First-principles data

compound, space group, theory, states at the Fermi level [per eV per atom]
AgPd5, No. 65, DFT (r2SCAN), 1.20